TPSS run on Co3NiSi8 [Pmmm] finished: N(E) within ~0.4 eV of E_F = 0.270 states/eV per atom